Computed values

* HgAg2GeTeS3 [Cm]: r2SCAN+rVV10 B/G ratio 3.29, longitudinal sound velocity 3.36 km/s, sound velocity v_T (shear mode) 1.56 km/s, mean acoustic wave velocity 1.76 km/s, T_Debye 181 K, minimum lattice thermal conductivity κ_min 0.43 W/(m·K)
* Pt2Ta [I4/mmm]: DFT-r2SCAN modulus of rigidity 81.9 GPa, modulus of elasticity in tension 223 GPa, Poisson ratio 0.36, theoretical density 19.6 g/cm³, incompressibility K 271 GPa, universal elastic anisotropy index 3.6
* Ag3O6Se [Cmc21]: DFT-HSE06 largest sphere-integrated Ag moment magnitude 0.25 μ_B, largest sphere-integrated O moment magnitude 0.23 μ_B
* RuSrO3 [P21/m]: r2SCAN shifted to the HSE06 gap real part of the refractive index at 589 nm with the electric field 20° off the a axis 2.18, n_b(589 nm) 2.57, principal index of refraction at λ = 589 nm with vibration direction 32° from c 2.60
* Rh3GaO6 [P2/m]: DFT-r2SCAN (remark: metallic, and in good metals electrons carry most of the heat) B/G ratio 2.74, longitudinal sound velocity 6.82 km/s, sound velocity v_T (shear mode) 3.38 km/s, mean acoustic wave velocity 3.79 km/s, T_Debye 511 K, minimum lattice thermal conductivity κ_min 1.5 W/(m·K)
* BaNi2P4 [I4/mmm]: DFT-r2SCAN orbital-resolved DOS at E_F for Ba 5d (eV⁻¹ per Ba atom) 0.17, orbital-resolved DOS at E_F for Ni 3d (eV⁻¹ per Ni atom) 0.54, orbital-resolved DOS at E_F for P 3p (eV⁻¹ per P atom) 0.27
* C9H20N2O4 [Cmc21]: r2SCAN+rVV10 H–O nearest-neighbor distance 0.98 Å, H–N nearest-neighbor distance 1.04 Å, C–H nearest-neighbor distance 1.09 Å, O–N nearest-neighbor distance 1.24 Å, C–N nearest-neighbor distance 1.52 Å
* ZrSrTeO6 [P312]: DFT-r2SCAN calculated spin-orbit-corrected direct band-gap energy 3.51 eV
* CuAg2SrF6 [P21/c]: DFT-r2SCAN ΔH_f -2.23 eV/atom
* In2CoMg [Imm2]: DFT-r2SCAN orbital-resolved DOS at E_F for Co 3d (eV⁻¹ per Co atom) 0.85, orbital-resolved DOS at E_F for In 5s (eV⁻¹ per In atom) 0.047, orbital-resolved DOS at E_F for In 5p (eV⁻¹ per In atom) 0.35
* Rh5Mg2GeP2 [P4/mbm]: DFT-r2SCAN energy width ΔE of the hyperbolic window 0.00 eV, average interband ε₂ between 800 and 2500 nm 31
* UNaI4Br2 [C2]: r2SCAN+U largest sphere-integrated spin magnetic moment 1.42 μ_B
* Re2AgNaO8 [C2/m]: r2SCAN+rVV10 energy spacing of the two uppermost valence bands 0.05 eV
* Ba3Si4As6 [P21/m]: r2SCAN+rVV10 average Ba Bader charge 1.37 e, average Si Bader charge 0.92 e, average As Bader charge -1.30 e
* InSbF4 [P21/c]: r2SCAN+rVV10 Sb–F nearest-neighbor distance 1.95 Å, In–F nearest-neighbor distance 2.42 Å
* SnPtPd [P63/mmc]: DFT-r2SCAN EFG V_zz (Pd) -3.46 ×10²¹ V/m², asymmetry parameter η of the Pd EFG tensor 0.00, abs(C_Q) for Pd 55.3 MHz, highest NQR transition frequency for Pd 16.6 MHz, EFG V_zz (Sn) 16.3 ×10²¹ V/m², asymmetry parameter η of the Sn EFG tensor 0.00
* PdLaAs [P-6m2]: DFT-r2SCAN EFG V_zz (La) -2.62 ×10²¹ V/m², asymmetry parameter η of the La EFG tensor 0.00, abs(C_Q) for La 13.0 MHz, highest NQR transition frequency for La 2.79 MHz, EFG V_zz (As) -9.60 ×10²¹ V/m², asymmetry parameter η of the As EFG tensor 0.00
* Zr5RuSb2 [I4/mcm]: DFT-r2SCAN mean atomic volume 21.7 Å³/atom
* CuNb2Si2 [Immm]: DFT-r2SCAN Cu–Si nearest-neighbor distance 2.31 Å, Nb–Si nearest-neighbor distance 2.67 Å
* CeNaCl4 [P-1]: r2SCAN+U opposite-spin valence band edge below the VBM 1.82 eV, onset of opposite-spin states above the bottom of the conduction band 0.86 eV
* C14H10O5 [P-1]: DFT-HSE06 calculated VBM–CBM gap 3.97 eV
* AlAu2Cu6 [C2/m]: DFT-r2SCAN smallest copper–copper separation d_min 2.47 Å, Cu–Au nearest-neighbor distance 2.59 Å, Cu–Al nearest-neighbor distance 2.61 Å
* InRbCs2F6 [Fm-3m]: DFT-r2SCAN energy spacing of the two uppermost valence bands 0.00 eV
* Na2AlF6 [P21/c]: DFT-HSE06 calculated VBM–CBM gap 0.85 eV